Simulation summary

crystal & case & functional & remark & core-level W 4f7/2 binding energy (from the Fermi level, calibrated to one measured line) [eV] & core-level W 4f7/2 binding-energy shift (relative to the substrate's own line) [eV] \\
\hline
bare W(110) & surface W atom (bonded to H and 10 W, and to 2 C of the adsorbate; 0.1 Å above the adsorbate-free surface's top heavy atom) beside intact adsorbed (2,4-dimethylpentadienyl)(ethylcyclopentadienyl)ruthenium, coverage 0.88 per nm² & PBEsol ΔSCF on r2SCAN+rVV10 geometries & its lab check passed, but had no case like this; partly dissociated, with a bond stretched by over 18% & 31.46 & 0.07 \\